r2SCAN+rVV10 predicts that the reaction Si-N + NH3 → Si-NH2 + H-N of one molecule with one Si-N bond in hydrogenated amorphous silicon carbonitride (SiCN:H) with 39% H (modelled as Si36N22C28H54) (at one 1.77 Å bond picked for a low transition state, with the attacked Si bonded to 2 N and 2 C, and the leaving N to 1 H and 2 Si at angles of 116° and 118° to the bond, before the molecule comes) (remark: the glass is a bond-switching model) has a Bader effective charge of the Si being attacked of 2.87 e and a partial charge (Bader) on the leaving N of -1.93 e.